DFT results

Formula & Symmetry & System & Functional & Remark & Ionization potential (IP) [eV] \\
\hline
SnSe5 & C2/m & sheet, 1 layer & r²SCAN & - & 6.03 \\
CuMoO4-III(0 1 0) surface & P-1 & 4.8 Å film & GGA-PBEsol & not the ground state; doubtful & 6.43 \\
ordered PtSe1.5Te0.5 & - & 2D sheet & HLE17 & - & 6.62 \\
Hg2ZnS3 & Cmc21 & (100) surface, 12.1 Å film & GGA-PBEsol & - & 5.75 \\
ordered Rb2S0.5Se0.5(11-20) surface & R-3m & 8.3 Å film & PBEsol+D3(BJ) & - & 3.38 \\
BaCa4Te5 & C2/m & (110) surface, 8.6 Å film & HSE12s & - & 5.15 \\
MgSb2F8 & - & 2D sheet & HSE & - & 7.70 \\
In2GaTeSe2 & Cm & sheet, 1 layer & rVV10 & doubtful & 5.61 \\
Cs2AuH5(1 0 0) surface & I4mm & 12.4 Å film & GGA-PBEsol & - & 3.13 \\
La2CoRhO6(11-20) surface & R-3 & 5.6 Å film & HSE & - & 5.87 \\
SrVO3 & P21/m & (010) surface, 4.0 Å film & HSE & - & 4.56 \\
InGa3PSb3 & P1 & (010) surface, 4.3 Å film & GGA-PBEsol & - & 4.99 \\